DFT (r2SCAN) run on Li3TaO4 in C2/m finished: heat of formation = -2.65 eV atom⁻¹
r²SCAN+rVV10 run on CsFe2As2 in I4/mmm finished: crystallographic density Dx = 5.53 g cm⁻³, energy relative to competing phases = -49 meV per atom, energy of cohesion = 3.73 eV atom⁻¹, DOS at the Fermi level = 0.38 per eV per atom
diffusion Monte Carlo on cohesion (with LDA's fixed nodes, against r²SCAN+rVV10) run on K2B12H12 in Fm-3 finished: DMC correction to the cohesive energy = -0.10 eV atom⁻¹
DFT (PBE) run on LiAlO2 in I41/amd finished: crystallographic density Dx = 3.40 g cm⁻³, energy relative to competing phases = 54 meV per atom, energy of cohesion = 5.49 eV atom⁻¹; vs expt.: density 3.51 g/cm³ (δ)
hybrid DFT (HSE06) run on CdGe2O5 in P-1 finished: magnetic moment per atom = 0.00 Bohr magnetons per atom
DFT (PBE) run on Li2Y3Al9 in Immm finished: mean atomic volume = 19.3 Å3/atom
r²SCAN+D4 run on LuCuSe2 in P-4n2 finished: crystallographic density Dx = 7.54 g cm⁻³; vs expt.: LuCuSe2 (trigonal, P-3): density 7.35 g/cm³ (X-ray)
DFT (r²SCAN) run on O'3-NaNiO2 in C2/m, start: r²SCAN finished: r²SCAN bandgap before the G₀W₀ correction = 0.49 eV
r²SCAN+D4 run on (NS2Cl4)2(SO4) in P1 finished: heat of formation = -0.34 eV atom⁻¹
r²SCANh run on K2NiP2 in Cmcm finished: theoretical E_gap = 1.49 eV
r²SCAN+U run on Rb2MnBr4 in P4/mmm finished: largest local moment = 4.48 μ_B, net magnetization = 0.00 T, energy by which FM order is favored over the best competing order = -3 meV per magnetic atom
hybrid DFT (HSE06) run on CsTiO2 in P1 finished: mean atomic volume = 19.6 Å3/atom